Calculated properties

Within r2SCAN+U, Cl1 Gd1 Mo1 O4 (C2/m) is found to have a MFP above which phonons contribute half of κL at 300 K from the Boltzmann transport equation with r²SCAN+U of 14.7 nm and a relative weight of four-phonon processes in the scattering of heat-conducting phonons at 300 K (r2SCAN+U Boltzmann transport) of 21.9 %.

Within DFT (r2SCAN), In1 La1 S3 (Pnma) is found to have a net magnetization of 0.00 μB/atom.

B1 Os6 Ta2 (Fm3̄m) was studied in DFT (r2SCAN), where its volume per atom equals 14.0 Å3/atom.

Ag2Mg2TeO6 (C2/m) was studied in DFT (r2SCAN), where its E_form equals -1.59 eV atom⁻¹.

Within r2SCAN+rVV10, a (011̄5) slab of Ag1 Se8 Sn4 (R3̄m) is found to have a surface energy σ of 0.41 J/m2.

Zn2As2O7 (C2/c) was studied in hybrid DFT (HSE06), where its calculated energy band gap equals 4.17 eV.

Within hybrid DFT (HSE06), Bi8 Te3 (R3̄m) is found to have a calculated energy band gap of 0.00 eV.

Within hybrid DFT (HSE06), ordered Mg₀.₅Hg₀.₂₅Cd₀.₂₅S (I4̄2m) is found to have a calculated smallest direct band-gap energy Eg,dir of 2.59 eV, a calculated E_gap with SO coupling of 2.57 eV, a density of 4.21 g/cc and an energy above the convex hull of competing phases of 14 meV per atom.

Within DFT (r2SCAN), half-Heusler HfPdSn is found to have a B0 of 135 GPa.

Within DFT (r2SCAN), a (151) slab of B1 Pd5 (C2/m) is found to have a surface energy σ of 1.59 J/m2.

B2 Os1 W1 (Amm2) was studied in DFT (r2SCAN), where its modulus of rigidity (G) equals 128 GPa and its Young's modulus E equals 343 GPa.

Within DFT (r2SCAN), Ni2TiAl (Fm-3m) is found to have a volume per atom of 12.5 Å3/atom.